Calculated properties

- clean Pt(111), reaction Si(nPr)(OMe)3 → Si(nPr)(OMe)2* + OMe* (Si(nPr)(OMe)3 = trimethoxy(propyl)silane), surface cell area 1.07 nm²: rev-vdW-DF2//r2SCAN+rVV10 (remark: not checked against measurements; its electronic state is in doubt) reaction energy with the products still adsorbed, referenced to the separated reactants -0.39 eV
- splitting of adsorbed TaNF₂ into adsorbed TaNF and one fluorine adatom on the nitrogen-terminated (101̄1) plane of epsilon-phase TaN: r2SCAN+rVV10//rev-vdW-DF2 (remark: this method puts whole depositions too far uphill) surface reaction energy ΔE, each adsorbate in its own cell -0.10 eV
- 3-hexyne adsorbed on Si(100)-(2×1), with one Cl on each dimer atom, molecular adsorbate, areal density 0.85 nm⁻²: rev-vdW-DF2//r2SCAN+rVV10 (remark: not checked against measurements; at best metastable, as a reacted form is lower in r2SCAN+rVV10) E_ads (negative for stable adsorption) -0.38 eV
- bare Mo(110), reaction SiMe3(NHSiMe3) → hmds* + H* (by N-H scission; SiMe3(NHSiMe3) = hexamethyldisilazane), 1.12 nm² cell, gas at 10 Pa: transition-state theory on r2SCAN+rVV10 (remark: this method missed its lab check on sticking probabilities; assumes that the H is carried off; with estimated vibrations) log10(r_net / s⁻¹) per site at 150 °C, competing reactions neglected 2.7, log10(r_net / s⁻¹) per site at 250 °C, competing reactions neglected 1.8, log10(r_net / s⁻¹) per site at 350 °C, competing reactions neglected 1.2, log10(r_net / s⁻¹) per site at 450 °C, competing reactions neglected 0.8
- SiPh(OMe)3 adsorbed on bare RuO2(110), molecular adsorbate, areal density 0.85 nm⁻²: r2SCAN+rVV10 (remark: this method missed its lab check; the slab's magnetism is unchecked; the slab's magnetism is probably much exaggerated; at best metastable, as a reacted form is lower in r2SCAN+rVV10) E_ads (negative for stable adsorption) -2.71 eV
- gas-phase reaction e + TiCl₃(OH) → OH⁺ + TiCl₃ + 2e: CCSD(T)//ωB97X-D3(BJ) (remark: not checked against measurements; some of this molecule's thresholds have a large triples correction) thermochemical reaction threshold ΔE(0 K) 17.46 eV
- elementary step SiH₄* + * → SiH₃* + H* on W(110): rev-vdW-DF2 (remark: not checked against measurements) surface reaction energy ΔE, each adsorbate in its own cell -0.36 eV
- amorphous mixed oxide of indium, gallium and zinc in the atomic proportions 10:1:1, In atom (bonded to 5 O at 2.12 to 2.28 Å), non-defective cell, melt-quench realization 4: r2SCAN (remark: such values missed their lab check, which had only other elements; a learned potential made the glass) nuclear quadrupole interaction constant C_Q(¹¹⁵In) 96 MHz, quadrupolar asymmetry parameter ηQ 0.68
- surface reaction CH₃C(CH₂)O_ads → CH₃CO_ads + CH₂_ads over Cu(111): harmonic transition-state theory on RPBE//rev-vdW-DF2 log10 k_fwd (s⁻¹) at 200 °C -3.3, log10 k_fwd (s⁻¹) at 300 °C -0.4, log10 k_fwd (s⁻¹) at 400 °C 1.6, lg(k_rev/s⁻¹) at 300 °C, site-normalised, unit coverages 9.7
- isolated system of one neutral xenon atom and one neutral bismuth atom, most stable electronic state found: scalar-relativistic r2SCAN energy difference ΔE between the second-lowest and lowest electronic configurations found at a separation of 0.7 Å 0.04 eV, energy difference ΔE between the second-lowest and lowest electronic configurations found at a separation of 0.8 Å 0.17 eV, energy difference ΔE between the second-lowest and lowest electronic configurations found at a separation of 0.9 Å 0.10 eV, energy difference ΔE between the second-lowest and lowest electronic configurations found at a separation of 1 Å 0.29 eV, energy difference ΔE between the second-lowest and lowest electronic configurations found at a separation of 2.6 Å 0.54 eV, energy difference ΔE between the second-lowest and lowest electronic configurations found at a separation of 2.8 Å 0.07 eV
- Ir [Fm-3m], free-standing 1.78 nm thick (111) film, 8 atomic layers, with 7.8 O atoms/nm² adsorbed in an ordered layer on the top face: r2SCAN (remark: this method missed its lab check on elements' work functions) WF (avg. of top and bottom faces) 5.83 eV
- amorphous oxide of In and Ga in the atomic ratio 1:5, O atom (bonded to 3 Ga; 3.16 Å from the defect) at an O vacancy (charge 0; the missing O was bonded to 1 In and 3 Ga; nearest metals Ga at 1.3 Å, In at 2.2 Å, Ga at 2.4 Å, Ga at 3.0 Å and In at 3.5 Å): r2SCAN (remark: not checked against measurements; a learned potential made the glass; with the core hole its sign may differ) initial-state ΔBE(O 1s) vs. the O mean in the defect-free film 0.17 eV, change in the atom's initial-state O 1s binding energy on introducing the defect -0.17 eV
- α-cristobalite SiO₂(101) slab terminated by 4.9 single Si–OH groups per nm² of surface, etch step (*O)3SiF + HCl(g) + H2O(g) → (*O)2SiClF + *OH + H2O(g) (HCl breaking the Si-O back bond, with H2O as the proton's relay), cell area 1.63 nm²: rev-vdW-DF2//r2SCAN+rVV10 (remark: r2SCAN+rVV10 missed its lab check on barriers; a better way to the gas may need less; a lower adsorbed state, with the proton already passed, may exist) overall activation barrier including desorption (largest uphill energy difference from any state to a later one) 1.90 eV
- the reaction Ta(CH3)3Cl* → Ta(CH3)3* + Cl* on Si-terminated TaSi2(10-12): rev-vdW-DF2 (remark: this method missed its lab check) barrier height from the adsorbed reactant to the transition state 0.35 eV
- solid Co(C9H15O2)3 (C9H15O2 has SMILES CCCCC(C(C)=O)=C(C)[O-]), molecular crystal, space group P-1, 2 formula units per primitive cell: rev-vdW-DF2 (remark: this method missed its lab check on differences between like compounds) ΔE_ZPE (gas minus crystal) -6.8 kJ mol⁻¹
- Si-O bond scission in Si(CH₃)₃-OSiH₃ (low-k SiCOH cluster model) by aqueous HF₂⁻ in the presence of NH₄⁺, 3 extra explicit H2O, [preassociated etchant] = 1 M, direct route, no adduct: ωB97M-V/SMD//B3LYP-D4 (remark: this method missed its lab check; the change with temperature is unreliable) activation free energy at 80 °C (largest rise from the reactants or any earlier minimum) 82.3 kJ mol⁻¹, log10 of the reaction rate per bond in 1/s from the Eyring equation at 80 °C with the preassociated etchant complex at 1 M 0.7